DFT results

amorphous Nb0.55Ga0.45O2.05
functional: r2SCAN+rVV10
remark: a learned potential made the glass
mean Born charge (Ga): 3.25 e
mean Born charge (Nb): 5.49 e
mean Born charge (O): -2.19 e

amorphous Ba39Al33Si18B10 oxynitride with 34% N
functional: r2SCAN+rVV10
remark: a learned potential made the glass
mean Born charge (Al): 2.48 e
mean Born charge (B): 1.54 e
mean Born charge (Ba): 2.63 e
mean Born charge (N): -2.30 e
mean Born charge (O): -2.03 e
mean Born charge (Si): 2.91 e

amorphous SiBaOxNy (Si:Ba = 81:19, O:N = 23:77)
functional: r2SCAN+rVV10
remark: a learned potential made the glass
mean Born charge (Ba): 2.73 e
mean Born charge (N): -2.39 e
mean Born charge (O): -2.05 e
mean Born charge (Si): 3.07 e

amorphous Sn80Zn20 oxide
functional: r2SCAN+rVV10
remark: a learned potential made the glass
mean Born charge (O): -2.08 e
mean Born charge (Sn): 4.10 e
mean Born charge (Zn): 2.27 e

amorphous S76Sb24
functional: r2SCAN+rVV10
remark: a learned potential made the glass
mean Born charge (S): -0.92 e
mean Born charge (Sb): 2.92 e

amorphous Sn0.67Zn0.26W0.07O1.81
functional: r2SCAN+rVV10
remark: a learned potential made the glass
mean Born charge (O): -2.04 e
mean Born charge (Sn): 4.08 e
mean Born charge (W): 5.25 e
mean Born charge (Zn): 2.26 e

amorphous Sn0.79Ge0.16Ga0.05O1.975
functional: r2SCAN+rVV10
remark: a learned potential made the glass
mean Born charge (Ga): 3.03 e
mean Born charge (Ge): 3.66 e
mean Born charge (O): -2.03 e
mean Born charge (Sn): 4.13 e

amorphous Sn0.62Zn0.24Hf0.14O1.76
functional: r2SCAN+rVV10
remark: a learned potential made the glass
mean Born charge (Hf): 4.90 e
mean Born charge (O): -2.14 e
mean Born charge (Sn): 4.10 e
mean Born charge (Zn): 2.25 e

amorphous Y55Hf20Zr20Si5 oxide
functional: r2SCAN+rVV10
remark: a learned potential made the glass
mean Born charge (Hf): 4.78 e
mean Born charge (O): -2.43 e
mean Born charge (Si): 3.29 e
mean Born charge (Y): 3.82 e
mean Born charge (Zr): 4.92 e

amorphous La0.88Ti0.12O1.56
functional: r2SCAN+rVV10
remark: a learned potential made the glass
mean Born charge (La): 4.11 e
mean Born charge (O): -2.62 e
mean Born charge (Ti): 3.91 e

amorphous Sb27Se54Si19
functional: r2SCAN+rVV10
remark: a learned potential made the glass
mean Born charge (Sb): 1.27 e
mean Born charge (Se): -1.48 e
mean Born charge (Si): 2.32 e

amorphous Se0.5Ge0.3Te0.2
functional: r2SCAN+rVV10
remark: a learned potential made the glass
mean Born charge (Ge): 2.36 e
mean Born charge (Se): -1.33 e
mean Born charge (Te): -0.24 e

amorphous Hf0.54Si0.36Al0.1O1.95
functional: r2SCAN+rVV10
remark: a learned potential made the glass
mean Born charge (Al): 2.95 e
mean Born charge (Hf): 4.71 e
mean Born charge (O): -2.09 e
mean Born charge (Si): 3.44 e

amorphous B–N–H (51 at.% B, 21 at.% N and 28 at.% H, mass density 2.017 g cm⁻³)
functional: r2SCAN+rVV10
remark: a learned potential made the glass
mean Born charge (B): 0.86 e
mean Born charge (H): -0.06 e
mean Born charge (N): -2.05 e

amorphous Ta0.72Zr0.23Nb0.05O2.385
functional: r2SCAN+rVV10
remark: a learned potential made the glass
mean Born charge (Nb): 5.39 e
mean Born charge (O): -2.48 e
mean Born charge (Ta): 6.08 e
mean Born charge (Zr): 5.51 e

amorphous Si0.7Al0.3O1.85
functional: r2SCAN+rVV10
remark: a learned potential made the glass
mean Born charge (Al): 2.65 e
mean Born charge (O): -1.63 e
mean Born charge (Si): 3.18 e

amorphous Si50S50
functional: r2SCAN+rVV10
remark: a learned potential made the glass
mean Born charge (S): -1.44 e
mean Born charge (Si): 1.44 e

amorphous Hf0.58Zr0.42O2
functional: r2SCAN+rVV10
remark: a learned potential made the glass
mean Born charge (Hf): 5.01 e
mean Born charge (O): -2.52 e
mean Born charge (Zr): 5.10 e

amorphous SiAlOxNy (Si:Al = 60:40, O:N = 89:11)
functional: r2SCAN+rVV10
remark: a learned potential made the glass
mean Born charge (Al): 2.72 e
mean Born charge (N): -2.02 e
mean Born charge (O): -1.71 e
mean Born charge (Si): 3.16 e

amorphous SiSrAlOxNy (Si:Sr:Al = 65:21:14, O:N = 60:40)
functional: r2SCAN+rVV10
remark: a learned potential made the glass
mean Born charge (Al): 2.65 e
mean Born charge (N): -2.19 e
mean Born charge (O): -1.87 e
mean Born charge (Si): 3.05 e
mean Born charge (Sr): 2.50 e

amorphous Si0.58Al0.33Ti0.09Ox
functional: r2SCAN+rVV10
remark: a learned potential made the glass
mean Born charge (Al): 2.73 e
mean Born charge (O): -1.71 e
mean Born charge (Si): 3.28 e
mean Born charge (Ti): 3.71 e

amorphous Hf0.31Al0.3Ti0.21Y0.18O1.76
functional: r2SCAN+rVV10
remark: a learned potential made the glass
mean Born charge (Al): 3.01 e
mean Born charge (Hf): 4.89 e
mean Born charge (O): -2.32 e
mean Born charge (Ti): 4.53 e
mean Born charge (Y): 3.88 e

amorphous Si62Al38 oxynitride with 15% N
functional: r2SCAN+rVV10
remark: a learned potential made the glass; the cells have voids
mean Born charge (Al): 2.76 e
mean Born charge (N): -2.06 e
mean Born charge (O): -1.75 e
mean Born charge (Si): 3.21 e

amorphous Ge20Se6Te74
functional: r2SCAN+rVV10
remark: a learned potential made the glass
mean Born charge (Ge): 2.10 e
mean Born charge (Se): -1.79 e
mean Born charge (Te): -0.42 e